{"compound": "interstitial B in an amorphous HfO₂/amorphous SiO₂ stack between TiN(001) electrodes with 1.7 extra O per nm²", "system": "1.5 Å from the electrode's outer plane at interface 1 (with the amorphous HfO2), 8.6×10¹³ per cm²", "method": "r2SCAN", "remark": "one site in one model; includes a wider rearrangement of the stack; only its sign was checked against measurements", "change in n-type Schottky barrier height, ΔSBH_n (positive with rising EWF) [eV]": -0.46}